Simulation summary

formula  space group  case  method  theoretical band gap [eV]
CdHgZn3S3Te2  Cm  -  HSE06 hybrid DFT  1.12
KAsF4  C2  -0.75% (001) biaxial strain  GW (G0W0 from r²SCAN)  8.42